First-principles data

PET-OMat-S (machine-learned potential) gives LiCd2 (P6/mmm) (fixed LiAg2 cell) (remark: without LO-TO splitting) a highest Γ-point phonon frequency of 262 cm⁻¹.
MACE-MPA-0 (machine-learned potential) predicts that In5GaAs6 (P-4m2) (at p = 1.5 GPa) (remark: without LO-TO splitting) has a highest Γ-point phonon frequency of 234 cm⁻¹.
MACE-MPA-0 (machine-learned potential) gives rock-salt SnSb (Fm-3m) (+0.5% uniaxial strain along [001]) (remark: without LO-TO splitting) a highest Γ-point phonon frequency of 57 cm⁻¹.
DFT (PBE) gives Al4AsPSb2 (Pm) (remark: without LO-TO splitting) a highest Γ-point phonon frequency of 393 cm⁻¹.